Computed values

Crystal; Space group; Case; Functional; N(E) within ~0.2 eV of EF [states/eV per atom]; Strain-induced change in total energy [meV/atom]; Average in-plane normal stress (+ tensile, − compressive) [GPa]
Sr2WO4; I4/mmm; +3% biaxial strain in the (100) plane; GGA-PBEsol; 0.315; 15.73; 5.924